Within r2SCAN meta-GGA, Cd1 Cr1 K1 O3 (#156) (remark: the magnetic order is undecided) is found to have a total magnetic moment per atom of 0.50 μB/atom.
Within r2SCAN+U, Fe1 Mg2 O4 (#141) is found to have a total magnetic moment per atom of 0.57 μB/atom.
Within r2SCAN meta-GGA, Cs3 Pb3 Sr1 Tl1 (#36) is found to have a total magnetic moment per atom of 0.00 μB/atom.
Na2AgFe3O6 (R-3m) was studied in r2SCAN+U (remark: the magnetic order is undecided), where its total magnetic moment per atom equals 0.00 μB/atom.
F7 Li1 V1 Zn1 (#2) was studied in r2SCAN+U (remark: the magnetic order is undecided), where its total magnetic moment per atom equals 0.10 μB/atom.
Within r2SCAN+rVV10, Ag1 Cl3 K2 (#194) is found to have a total magnetic moment per atom of 0.00 μB/atom.
Within r2SCAN meta-GGA, orthorhombic LuFeO3 (Pnma) is found to have a total magnetic moment per atom of 0.00 μB/atom. In the lab, it shows a saturation moment per atom of 0.0108 μB (orthoferrite, in a saturating field, weak ferromagnetic moment of canted antiferromagnet).
Cr2O5 (C2/c) was studied in r2SCAN meta-GGA, where its total magnetic moment per atom equals 0.00 μB/atom.
Mn3InC (Pm-3m) was studied in r2SCAN meta-GGA (remark: the magnetic order is undecided), where its total magnetic moment per atom equals 0.00 μB/atom.
Within r2SCAN meta-GGA, Fe4 K13 O17 (#2) is found to have a total magnetic moment per atom of 0.32 μB/atom.
H1 Hf1 N1 (#216) was studied in r2SCANh, where its total magnetic moment per atom equals 0.00 μB/atom.
RhVO4 (Cmm2) was studied in r2SCAN meta-GGA, where its total magnetic moment per atom equals 0.00 μB/atom.
Within DFT (PBE), CaRu2As2 (I4/mmm) is found to have a total magnetic moment per atom of 0.00 μB/atom.
Within r2SCAN meta-GGA, Ba2 Mo1 O6 Zn1 (#225) is found to have a total magnetic moment per atom of 0.00 μB/atom.
Within r2SCAN meta-GGA, As2 Fe3 Mg1 (#99) is found to have a total magnetic moment per atom of 0.00 μB/atom.
Ru3 Ta2 V1 (#65) was studied in DFT (PBE), where its total magnetic moment per atom equals 0.00 μB/atom.